* tetragonal TiSrO₃, Cd_Ti, charge -1, spin 1/2, about C1 symmetry: r2SCAN on HSE06 geometries (remark: this charge is never the stable one; some of the distortion may be the host's own) total cadmium spin population 0.04 electrons, total oxygen spin population 1.01 electrons, total strontium spin population -0.01 electrons, total titanium spin population -0.04 electrons
* wurtzite GaN (space group P63mc), Cd on Ga's site, charge 0, spin 1/2, about Cs symmetry: DD-PBE0 on HSE06 geometries total cadmium spin population 0.04 electrons, total gallium spin population -0.02 electrons, total nitrogen spin population 0.98 electrons